First-principles data

Compound & Space group & System & Method & Remark & Result \\
\hline
SnGeSeTe & R3m & - & MACE-MPA-0 (machine-learned potential) & without LO-TO splitting & highest optical phonon frequency at Γ 168 cm⁻¹ \\
tetragonal CoNiSr$_{2}$O$_{6}$ & #123 & - & SevenNet-0 (machine-learned potential) & - & stiffness matrix element C44 47.03 GPa \\
cubic IrCoMo$_{6}$ & #200 & +1.5% (111) biaxial strain & DFT-r2SCAN & - & D(E) averaged from about 0.2 eV below to about 0.2 eV above E$_{F}$ 0.994 states/eV per atom; spin polarisation near the Fermi level -13.24 %; maximum local spin moment 1.880 μ_B \\
cubic BiCl$_{3}$ (bismuth trichloride) & #221 & +2% biaxial strain parallel to (001), zero out-of-plane strain & DFT-PBEsol & doubtful: the k-mesh, or the interpolation on it, may be too coarse & mean high-frequency relative permittivity 5.039; mean long-wavelength refractive index 2.245 \\
hexagonal HgPbSeTe & #186 & +0.8% (0001) biaxial strain & PBE+D3(BJ) & - & out-of-plane strain normal to (0001) -0.599 % \\
tetragonal Al$_{2}$PtCo & #123 & -1% (001) biaxial strain & DFT-r2SCAN & - & D(E) averaged from about 0.2 eV below to about 0.2 eV above E$_{F}$ 0.289 states/eV per atom; avg. Fermi velocity v$_{F}$ 7.557 10⁵ m/s; spin polarisation near the Fermi level 18.65 %; maximum local spin moment 1.029 μ_B \\
PdO & Fm-3m & - & MACE-MPA-0 (machine-learned potential) & - & ΔE relative to P42/mmc 458.6 meV per atom \\
orthorhombic NbInS$_{4}$ & #65 & at 8 gigapascals & DFT-PBE & - & longest In bond length in the first coordination shell 2.481 angstrom; (V − V$_{0}$)/V$_{0}$ -9.613 % \\